Relaxed structures from a DFT study of interstitial H in amorphous In-Ga oxide (In:Ga = 3:1)

They can include metastable forms and reference structures, such as a clean host or a free molecule. Learned potentials proposed many of the starting structures, and made any amorphous part.

A periodic cell (Ga18HIn54O108, charge -1), relaxed in r2SCAN:
181
Lattice="13.2113 0 0 0 13.2113 0 0 0 13.2113" pbc="T T T"
In 10.943 6.988 0.012
In 5.091 2.681 0.069
In 6.264 7.628 0.197
O 12.395 11.522 0.223
O 1.834 11.987 0.188
O 11.631 1.115 0.387
O 1.084 1.333 0.549
O 3.081 3.622 0.575
O 9.575 3.608 0.631
O 12.175 8.807 0.589
In 7.793 0.462 0.735
H 12.93 3.481 0.688
In 8.523 9.994 0.658
In 5.439 11.129 0.767
O 7.672 6.09 0.887
O 1.603 6.92 1.141
In 2.781 0.297 1.241
O 12.146 5.62 1.209
In 0.708 10.489 1.225
In 3.291 8.255 1.343
O 5.874 4.063 1.381
In 10.906 12.45 1.363
Ga 12.894 2.145 1.566
O 7.323 11.7 1.55
O 5.028 7.043 1.865
O 7.549 8.474 1.857
O 6.629 1.599 2.04
O 10.143 7.252 1.965
O 4.799 9.642 1.97
O 4.422 12.435 2.144
O 9.264 0.218 2.233
Ga 2.667 3.453 2.317
In 10.712 4.559 2.294
Ga 0.321 6.245 2.254
O 9.802 10.608 2.284
Ga 5.09 5.337 2.463
Ga 8.447 6.745 2.466
In 11.196 9.016 2.615
O 2.218 9.845 2.58
O 3.641 1.829 2.729
O 12.162 0.17 2.832
O 11.617 2.772 2.886
O 1.11 2.66 3.026
In 7.297 3.368 2.989
O 3.408 4.935 3.078
O 8.818 4.877 3.075
O 12.788 10.376 3.061
O 12.812 7.679 3.209
O 1.784 12.757 3.17
Ga 8.514 11.852 3.289
In 6.166 8.922 3.371
In 5.416 0.619 3.457
In 3.327 11.301 3.709
O 0.769 5.302 3.783
O 6.183 4.925 3.904
In 10.619 1.124 3.97
In 1.069 8.947 4.149
In 13.177 12.105 4.133
O 8.18 7.285 4.237
In 2.29 1.273 4.287
O 8.827 2.365 4.269
O 2.872 7.833 4.263
O 7.08 12.723 4.343
O 11.269 5.046 4.428
O 7.845 10.094 4.465
O 9.832 12.363 4.507
In 12.988 3.574 4.584
O 10.714 8.692 4.683
O 4.917 10.385 4.721
O 5.995 2.193 4.824
In 2.538 5.822 4.829
O 5.648 7.657 4.898
O 3.875 0.004 4.995
In 11.891 6.958 5.031
Ga 8.95 8.705 5.118
O 1.444 10.838 5.21
In 9.747 3.921 5.46
In 6.887 6.134 5.493
O 11.427 2.484 5.609
O 3.098 3.844 5.584
In 7.712 1.185 5.726
O 1.097 1.988 5.775
Ga 4.851 3.245 5.813
O 0.481 7.707 5.773
In 4.162 8.636 5.833
O 12.194 12.893 5.751
In 6.667 11.139 5.931
O 8.723 5.52 6.493
In 10.306 12.042 6.464
O 0.539 4.487 6.567
O 5.845 4.558 6.599
O 3.225 6.673 6.75
O 9.367 0.594 6.864
O 6.322 13.069 6.949
In 12.72 1.22 7.048
O 8.49 2.889 6.994
O 11.339 6.357 6.986
O 8.9 8.382 6.961
In 4.259 0.128 7.118
Ga 1.965 3.273 7.105
O 4.176 2.163 7.239
O 5.677 9.751 7.287
In 1.374 10.973 7.297
O 2.986 9.344 7.383
O 8.314 11.224 7.449
In 1.551 7.851 7.514
O 6.373 6.826 7.666
Ga 9.695 6.842 7.708
Ga 12.671 5.351 7.753
O 11.248 10.884 7.815
O 3.201 11.809 7.856
In 4.595 5.669 7.987
In 7.643 4.459 8.108
O 0.464 12.695 8.211
Ga 9.589 1.829 8.293
O 0.351 9.429 8.336
O 1.032 2.146 8.395
Ga 6.514 8.473 8.38
O 2.965 4.232 8.509
O 11.414 1.793 8.561
In 9.574 9.837 8.569
Ga 4.154 10.326 8.692
O 0.56 6.505 8.763
In 7.233 12.616 8.831
O 11.873 4.506 9.117
O 5.886 4.284 9.201
O 8.873 5.943 9.171
O 10.489 7.943 9.224
In 4.394 2.688 9.338
Ga 1.568 0.418 9.523
O 8.808 0.641 9.537
O 5.352 11.639 9.462
O 8.813 3.233 9.557
O 7.838 9.021 9.594
In 12.442 11.378 9.596
O 3.377 0.825 9.651
O 6.044 1.281 9.721
O 5.233 8.829 9.725
In 12.541 8.076 9.765
In 12.776 2.784 9.994
O 4.1 6.314 10.005
In 2.064 5.47 10.092
O 3.019 9.725 10.132
In 10.212 4.615 10.319
O 10.352 10.676 10.34
O 1.205 12.098 10.642
In 8.739 7.477 10.792
Ga 3.723 8.059 10.817
O 7.612 11.932 10.83
In 7.642 2.007 10.911
In 6.346 10.293 10.861
O 11.728 12.909 10.899
O 0.83 1.418 10.988
O 1.934 7.338 10.976
O 12.873 9.727 11.003
In 4.855 0.087 11.099
O 1.058 4.036 11.059
In 5.652 5.171 11.079
In 9.652 12.569 11.069
O 11.195 3.118 11.381
O 4.298 3.531 11.351
O 6.841 6.801 11.515
O 12.272 6.952 11.572
In 2.464 10.857 11.731
O 7.145 3.834 11.99
O 9.583 5.774 11.965
O 4.587 11.45 12.11
In 2.089 2.666 12.241
In 11.223 10.077 12.232
O 9.066 1.165 12.339
In 0.069 13.156 12.341
O 6.341 1.054 12.479
O 9.598 8.587 12.457
In 0.699 7.727 12.599
O 4.318 7.986 12.578
O 3.663 1.132 12.664
Ga 10.484 2.305 12.824
O 6.72 9.684 12.796
Ga 8.327 4.776 13.042
O 9.718 11.533 12.966
O 1.911 9.338 13.114

A periodic cell (Ga18HIn54O108, charge -1), relaxed in HSE06:
181
Lattice="13.2113 0 0 0 13.2113 0 0 0 13.2113" pbc="T T T"
In 5.043 2.721 0.022
In 10.956 7.013 0.005
In 6.261 7.639 0.19
O 12.405 11.524 0.234
O 1.858 11.962 0.228
O 11.63 1.128 0.399
O 1.074 1.3 0.551
H 12.979 3.499 0.648
O 3.038 3.625 0.567
O 9.595 3.622 0.602
O 12.172 8.823 0.586
In 8.526 9.994 0.663
In 7.774 0.486 0.754
In 5.447 11.125 0.781
O 7.663 6.093 0.873
In 2.787 0.288 1.242
O 12.138 5.637 1.223
O 1.604 6.927 1.151
In 0.71 10.478 1.233
In 3.298 8.262 1.316
O 5.86 4.024 1.371
In 10.908 12.448 1.358
Ga 12.905 2.172 1.54
O 7.324 11.718 1.532
O 4.993 7.008 1.803
O 10.128 7.292 1.932
O 7.531 8.479 1.852
O 4.816 9.624 1.963
O 6.676 1.591 2.115
O 9.27 0.214 2.224
O 4.422 12.43 2.16
Ga 2.67 3.442 2.316
In 10.722 4.55 2.279
Ga 0.322 6.249 2.265
O 9.792 10.613 2.296
Ga 5.097 5.323 2.438
Ga 8.449 6.75 2.447
In 11.2 9.018 2.611
O 2.224 9.826 2.587
O 3.621 1.809 2.724
O 12.124 0.127 2.864
O 11.632 2.774 2.858
O 1.107 2.659 3.018
In 7.315 3.383 2.978
O 8.836 4.882 3.022
O 3.437 4.896 3.099
O 12.799 10.362 3.064
O 12.81 7.674 3.218
O 1.77 12.743 3.193
Ga 8.525 11.874 3.291
In 6.177 8.944 3.382
In 5.413 0.621 3.47
In 3.317 11.295 3.708
O 0.789 5.292 3.783
In 10.605 1.141 3.93
O 6.222 4.944 3.861
In 13.164 12.083 4.148
O 8.173 7.279 4.221
In 1.069 8.937 4.156
In 2.27 1.261 4.276
O 8.832 2.384 4.274
O 2.855 7.822 4.309
O 11.273 5.035 4.428
O 7.08 12.715 4.35
O 7.838 10.083 4.481
O 9.816 12.403 4.532
In 12.99 3.573 4.58
O 10.703 8.667 4.661
O 4.905 10.388 4.723
In 2.561 5.804 4.824
O 5.984 2.174 4.86
O 5.644 7.665 4.882
O 3.863 0.015 4.985
In 11.88 6.953 5.032
Ga 8.947 8.689 5.111
O 1.436 10.82 5.226
In 9.766 3.91 5.474
In 6.878 6.137 5.474
O 11.433 2.459 5.572
O 3.1 3.834 5.616
In 7.719 1.18 5.716
O 1.094 1.989 5.763
O 0.447 7.72 5.775
In 4.167 8.639 5.834
O 12.231 12.843 5.802
Ga 4.845 3.22 5.854
In 6.681 11.132 5.943
O 8.712 5.513 6.475
In 10.309 12.064 6.476
O 0.515 4.472 6.583
O 5.836 4.57 6.575
O 3.215 6.656 6.751
O 9.326 0.578 6.895
In 12.734 1.211 7.042
O 8.515 2.892 6.987
O 11.328 6.335 6.979
O 8.92 8.379 6.952
O 6.323 13.051 6.955
In 4.269 0.109 7.079
Ga 1.946 3.282 7.114
O 4.199 2.132 7.271
O 5.681 9.754 7.283
In 1.381 10.966 7.309
O 3.001 9.33 7.392
In 1.55 7.846 7.485
O 8.306 11.22 7.466
O 6.353 6.841 7.646
Ga 9.694 6.842 7.704
Ga 12.669 5.362 7.769
O 11.223 10.899 7.83
O 3.208 11.815 7.848
In 4.596 5.668 7.974
In 7.654 4.453 8.085
Ga 9.583 1.82 8.305
O 0.365 9.411 8.311
O 0.475 12.673 8.255
O 1.024 2.135 8.386
Ga 6.502 8.476 8.38
O 11.415 1.797 8.532
O 2.974 4.223 8.514
In 9.565 9.837 8.572
Ga 4.154 10.333 8.701
O 0.568 6.517 8.763
In 7.227 12.614 8.838
O 11.871 4.515 9.131
O 5.896 4.283 9.165
O 8.876 5.937 9.16
O 10.494 7.945 9.217
In 4.397 2.684 9.351
O 8.808 3.226 9.545
O 5.351 11.637 9.476
Ga 1.567 0.414 9.558
O 8.795 0.64 9.557
O 7.836 9.006 9.586
In 12.404 11.404 9.593
O 3.362 0.85 9.716
In 12.541 8.097 9.75
O 5.236 8.846 9.727
O 6.038 1.282 9.758
In 12.767 2.789 9.978
O 4.118 6.318 9.989
In 2.088 5.467 10.088
O 3.031 9.739 10.155
In 10.196 4.602 10.31
O 10.315 10.682 10.342
O 1.217 12.117 10.702
In 8.748 7.484 10.788
Ga 3.732 8.062 10.813
O 7.598 11.933 10.831
In 7.641 2.012 10.922
In 6.346 10.297 10.865
O 11.703 12.891 10.921
O 0.781 1.422 10.993
O 1.084 4.021 11.029
In 5.7 5.182 11.033
O 1.965 7.31 10.996
O 12.834 9.765 10.951
In 4.851 0.105 11.123
In 9.627 12.555 11.083
O 4.346 3.572 11.341
O 11.179 3.102 11.359
O 6.852 6.813 11.514
O 12.294 7.002 11.577
In 2.481 10.864 11.753
O 7.197 3.866 11.946
O 9.609 5.792 11.946
O 4.593 11.483 12.138
In 11.225 10.082 12.223
In 2.024 2.652 12.268
In 0.059 13.139 12.341
O 9.05 1.157 12.355
O 9.605 8.594 12.446
O 6.326 1.1 12.511
In 0.725 7.703 12.602
O 4.33 8.04 12.568
O 3.641 1.158 12.673
Ga 10.478 2.297 12.81
O 6.731 9.695 12.794
Ga 8.352 4.799 13.026
O 9.734 11.514 12.974
O 1.892 9.336 13.108
